Computed values

[SevenNet-l3i5 (machine-learned potential)] Nb4SnC2P (P-6m2): heat of formation = -0.64 eV/atom
[r2SCAN meta-GGA] Cs2InCl5 (I4mm), Ga replacing In (GaIn), 1 of 4 replaced: lattice parameter along the a axis = 7.669 angstrom, unit-cell edge length c = 9.761 angstrom, avg. dopant–NN distance (5 neighbors) = 2.310 angstrom, relative variation of the volume per atom = -1.412 %
[DFT-LDA] (10-10)-oriented Zn6Se5Te surface (P31m), d_slab = 12.1 Å: EA = 4.23 eV
[r2SCAN+rVV10] Si2Te3 (P-31m): heat of formation = 0.00 eV/atom; vs expt.: Si2Te3 (P-31c): formation enthalpy -18.3 kcal/mol (mass spectrometry of vapour)